Compound  Space group  Functional  Remark  Mixing energy relative to TiVO4 and TiNbO4 in the Pc structure [meV per atom]
triclinic Ti2NbVO8  P1  optB88-vdW  doubtful: it includes the strain energy of another functional's geometry  -25.19